Simulation summary

Within the study of a defect in HSE06 (in r2SCAN's lattice), a lanthanum atom occupying a beryllium lattice site in orthorhombic yttrium beryllium oxide Y2BeO4 in Pnma is found to have a HSE06 defect acceptor level above the VBM of 4.81 eV.
Within DFT-r2SCAN, tetragonal BaLaScOsSiO3 (001) in P4/nmm is found to have a surface energy of 0.6 J/m².
tetragonal Sr2ZrGeO6 in I4/m was studied in SCAN, where its ρ_calc equals 5.84 g/cm^3.
tetragonal NaBa7MnMo7O32 in P-4 was studied in DFT-HSE06, where its calculated E_gap equals 2.6 eV.
Within DFT-r2SCAN, Sr2MgTeO6 in I4/m is found to have a ρ_calc of 5.67 g/cm^3, an E_hull (compound itself excluded from the hull) of -64 meV atom⁻¹ and a cohesion energy of 5.01 eV/atom.
trigonal KMg7Zn15GaN16 in P3m1 was studied in r2SCANh, where its net spin moment equals 0.0 Bohr magnetons per atom.
Within DFT-r2SCAN, trigonal lithium copper zirconium nitride Li13CuZr7N14 in P3 is found to have an E_form of -1.3 eV/atom.
Within DFT-r2SCAN, hexagonal intermetallic Sc2Mg3Pb3 in P63/mcm is found to have a net spin moment of 0.0 Bohr magnetons per atom.